Computed values

Formula & System & Functional & Remark & Thermodynamic threshold energy at 0 K [eV] \\
\hline
CH3CF⁺ formation from gas-phase CH3CHF (e⁻ + CH3CHF → CH3CF⁺ + H + 2e⁻) & parent molecule: 1-fluoroethyl radical & B2GP-PLYP-D3(BJ)//ωB97X-D3(BJ) & not checked against measurements & 12.63 \\
gas-phase dissociative ionization e⁻ + Ru(CO)2(PMe3) → Ru(CO)(PMe3)⁺ + CO + 2 e⁻ & - & PBE0-D3(BJ)//ωB97X-D3(BJ) & not checked against measurements & 7.81 \\
the gas-phase dissociative electron attachment e⁻ + Ni(OAc)2 → Ni(OAc)⁻ + OAc & - & B2GP-PLYP-D3(BJ)//ωB97X-D3(BJ) & not checked against measurements; a ground state's spin is unsure & 2.97 \\
gas-phase dissociative ionization e⁻ + GaCl2(dmp) → GaCl2 + dmp⁺ (rearranged) + 2 e⁻ & dmp: 3-dimethylaminopropyl & PBE0-D3(BJ)//ωB97X-D3(BJ) & not checked against measurements & 9.07 \\
gas-phase dissociative ionization e⁻ + GeMe(NH2) → GeMe + NH2⁺ + 2 e⁻ & - & PBE0-D3(BJ)//ωB97X-D3(BJ) & not checked against measurements & 14.78 \\
the gas-phase dissociative ionization e⁻ + SbH2(NCO) → SbH(NCO)⁺ + H + 2 e⁻ & - & B2GP-PLYP-D3(BJ)//ωB97X-D3(BJ) & not checked against measurements & 10.84 \\
gas-phase dissociative electron attachment e⁻ + GaMe2(SMe) → GaMe2⁻ + SMe & - & PBE0-D3(BJ)//ωB97X-D3(BJ) & not checked against measurements & 2.63 \\
gas-phase dissociative electron attachment e⁻ + BH3(PMe3) → BH2(PMe3)⁻ + H & - & CCSD(T)//ωB97X-D3(BJ) & not checked against measurements & 3.88 \\
loss of neutral OH on electron ionization of gas-phase Sr(OH) to leave Sr⁺ and 2 free electrons & - & ωB97M-V//ωB97X-D3(BJ) & not checked against measurements & 9.69 \\
gas-phase dissociative electron attachment e⁻ + Mo(MeCp)2 → Mo(MeCp)⁻ + MeCp & - & B2GP-PLYP-D3(BJ)//ωB97X-D3(BJ) & not checked against measurements & 4.85 \\
gas-phase dissociative ionization e⁻ + SiMe2(OEt) → SiMe(OEt) + CH3⁺ + 2 e⁻ & - & r2SCAN-D4//ωB97X-D3(BJ) & not checked against measurements & 12.45 \\
gas-phase dissociative electron attachment e⁻ + SnMe3(CH2SiMe3) → SnMe2(CH2SiMe3) + CH3⁻ & - & ωB97M-V//ωB97X-D3(BJ) & not checked against measurements & 2.93 \\
the gas-phase dissociative ionization e⁻ + Mo(NCMe) → Mo⁺ + MeCN + 2 e⁻ & NCMe: acetonitrile & B2GP-PLYP-D3(BJ)//ωB97X-D3(BJ) & not checked against measurements & 7.70 \\
gas-phase dissociative ionization e⁻ + SiCl(NMe2) → Si(NMe2)⁺ + Cl + 2 e⁻ & - & ωB97M-V//ωB97X-D3(BJ) & not checked against measurements & 10.84 \\
dissociative ionization of gaseous In(NH2)3 by electron impact to give In(NH2)2 + NH2⁺ + 2 e⁻ & - & ωB97M-V//ωB97X-D3(BJ) & not checked against measurements & 14.18 \\
gas-phase ion-pair formation e⁻ + EtC≡CEt → CH3CHCCCH2CH3⁺ + H⁻ + e⁻ & parent molecule: 3-hexyne & CCSD(T)//ωB97X-D3(BJ) & not checked against measurements & 10.25 \\
gas-phase dissociative electron attachment e⁻ + SiH3(OSiMe3) → SiH3 + OSiMe3⁻ & - & ωB97M-V//ωB97X-D3(BJ) & not checked against measurements & 2.61 \\
formation of the SiHF⁺/Br⁻ ion pair in electron collisions with free SiHFBr molecules & - & r2SCAN-D4//ωB97X-D3(BJ) & not checked against measurements & 8.96 \\
the gas-phase dissociative electron attachment e⁻ + Si(O)H2 → Si(O)H⁻ + H & - & r2SCAN-D4//ωB97X-D3(BJ) & not checked against measurements & 1.52 \\
gas-phase dissociative electron attachment e⁻ + AlH2Me → AlH2⁻ + CH3 & - & B2GP-PLYP-D3(BJ)//ωB97X-D3(BJ) & not checked against measurements & 2.50 \\
dissociative ionization of gaseous Ta(SH)2 by electron impact to give Ta(SH) + SH⁺ + 2 e⁻ & - & PBE0-D3(BJ)//ωB97X-D3(BJ) & not checked against measurements; a ground state's spin is unsure & 14.35 \\
electron-attachment-induced fragmentation of vapor-phase Nb(O)H3 into NbH3⁻ and neutral O & - & CCSD(T)//ωB97X-D3(BJ) & not checked against measurements; some of this molecule's thresholds have a large triples correction & 6.80 \\
the gas-phase dissociative electron attachment e⁻ + Mg(vinyl)2 → Mg(vinyl) + C2H3⁻ & - & r2SCAN-D4//ωB97X-D3(BJ) & not checked against measurements & 2.30 \\
SiHF2 + H⁻ channel of DEA to gaseous SiH2F2 & - & r2SCAN-D4//ωB97X-D3(BJ) & not checked against measurements & 3.19 \\
electron-induced dipolar dissociation of gaseous (CF3CO)2O into F⁻ and rearranged CF3C(O)OC(O)CF2⁺ & parent molecule: trifluoroacetic anhydride & B2GP-PLYP-D3(BJ)//ωB97X-D3(BJ) & not checked against measurements & 9.60 \\
gas-phase dissociative electron attachment e⁻ + MgH(tBu) → MgH⁻ + tBu & - & PBE0-D3(BJ)//ωB97X-D3(BJ) & not checked against measurements & 1.03 \\
GaFBr + Br⁻ channel of DEA to gaseous GaFBr2 & - & PBE0-D3(BJ)//ωB97X-D3(BJ) & not checked against measurements & 0.22 \\
gas-phase dissociative electron attachment e⁻ + GeMe3(SiH3) → GeMe2(SiH3) + CH3⁻ & - & CCSD(T)//ωB97X-D3(BJ) & not checked against measurements & 3.27 \\
gas-phase dissociative ionization e⁻ + SiCl2(SMe2) → SiCl2 + Me2S⁺ + 2 e⁻ & - & B2GP-PLYP-D3(BJ)//ωB97X-D3(BJ) & not checked against measurements & 9.31 \\
gas-phase ion-pair formation e⁻ + AsH2(SiMe3) → AsH(SiMe3)⁺ (rearranged) + H⁻ + e⁻ & - & CCSD(T)//ωB97X-D3(BJ) & not checked against measurements & 9.89 \\
electron-induced loss of a singly charged hydrogen cation from gas-phase SiH2ClI leaving neutral SiHClI and 2 free electrons & - & B2GP-PLYP-D3(BJ)//ωB97X-D3(BJ) & not checked against measurements & 17.26 \\
gas-phase ion-pair formation e⁻ + InH2(iPr) → InH2⁻ + iPr⁺ + e⁻ & - & CCSD(T)//ωB97X-D3(BJ) & not checked against measurements & 8.36 \\